crystal & symmetry & case & method & calculated smallest direct gap [eV] \\
\hline
CoPS & P21/c & (100) surface, 10.7 Å film & DFT-HSE06 & 1.682 \\